Calculated properties

With r2SCAN+rVV10, we obtain for perovskite SrHfO₃ with 1 Y_Hf and 1 Nb_Hf substitutions in 8 formula units (lowest-energy arrangement identified, zero stress, space group P-1) (remark: not checked against measurements) a mean Sr–X distance (X = bonded atom) of 2.674 angstrom, a minimum bond length around Sr of 2.435 angstrom, an ECoN(Sr) of 7.9, a maximum strontium offset with respect to its site in the ideal structure of 0.20 angstrom, a mean Hf–X distance (X = bonded atom) of 2.081 angstrom and a minimum bond length around Hf of 2.031 angstrom.
Calculations on the reaction [CH3O3S]* + HfCl4 → Cl* + [CH3O3S]HfCl3* at a full inhibitor layer of methanesulfonic acid (bound by MeSO3H → CH3SO3* + ½ H2; 6.1 per nm²), less one molecule per cell, on clean tungsten (110) surface (1.48 nm² periodic slab, gas held at 10 Pa) with transition-state theory on rev-vdW-DF2//r2SCAN+rVV10 (remark: not checked against measurements; an unconfirmed saddle; the product can fall back, so it assumes a further step that takes 1 s; with estimated vibrations) yield a log10 of the site-normalized net reaction rate in s⁻¹ at 150 °C, with competing channels neglected of -9.7, a log10 of the site-normalized net reaction rate in s⁻¹ at 250 °C, with competing channels neglected of -10.5 and a log10 of the site-normalized net reaction rate in s⁻¹ at 350 °C, with competing channels neglected of -11.1.
Calculations on the reaction Al(CH3)I2* → AlI2* + CH3* on Al-terminated θ-CuAl2(001) with harmonic transition-state theory on optB88-vdW//rev-vdW-DF2 (remark: the same calculation in rev-vdW-DF2 missed its lab check on barriers) yield a log10 of the forward rate constant in s⁻¹ at 200 °C of 3.8, a log10 of the forward rate constant in s⁻¹ at 300 °C of 5.2, a log10 of the forward rate constant in s⁻¹ at 400 °C of 6.3, a base-10 logarithm of the per-site reverse rate constant in s⁻¹ at 300 °C and unit coverages of 5.6 and a log10 of the reaction probability per incident gas molecule at 300 °C of 0.0.
Calculations on dissociative electron attachment to gas-phase W(NH₃) giving W⁻ + NH₃ with r2SCAN-D4//ωB97X-D3(BJ) (remark: not checked against measurements) yield a thermochemical threshold at 0 K of -0.08 eV.
Calculations on MoO2NCl adsorbed on Mo/N-terminated β-Mo2N(001) with rev-vdW-DF2 yield a Bader charge on the adsorbate (net) of -1.96 e, a ΔΦ upon adsorption (1 adsorbate per 1.08 nm²) of 0.82 eV and a highest harmonic wavenumber of the adsorbate of 744 cm⁻¹.
Calculations on orthorhombic Ga₂PdLu [Cmcm] (r²SCAN geometry, a < c < b setting) with r2SCAN + Boltzmann transport with a constant mean free path (remark: this method missed its lab check) yield an ordinary R_H at 295 K (H ∥ a, low-field limit, negative if electron-like) of 3.23 ×10⁻¹⁰ m³/C, a low-field ordinary Hall constant at 295 K for a field applied along the b direction (positive if hole-like) of 5.75 ×10⁻¹⁰ m³/C, an ordinary Hall coefficient R_0 in the low-field limit (T = 295 K, H ∥ c, negative for electrons) of 3.29 ×10⁻¹⁰ m³/C and a direction-averaged ordinary low-field Hall coefficient R_H at 295 K (negative for electrons) of 4.09 ×10⁻¹⁰ m³/C.
With HSE06-D3(BJ)//r2SCAN+rVV10, we obtain for the reaction Si-H* + RuO4 → Si-(RuO4·H)* on β-Si3N4(0001) with 6.0 Si-H and 6.0 NH per nm² (1.50 nm² cell) (remark: r2SCAN+rVV10 missed its lab check on barriers) a transition-state level, with the zero of energy at the separated reactants of -0.26 eV.
With r2SCAN+rVV10, we obtain for the Cl₂/CoSi₂(111) adsorption system, bare substrate with Si-Co-Si trilayer termination (coverage 0.91 per nm², reacted: split into 2 × Cl (on Co and Si), 1 Cl-Cl bond opened) a shortest adsorbate–surface Cl–Co distance of 2.39 angstrom and a shortest adsorbate–surface Cl–Si distance of 2.15 angstrom.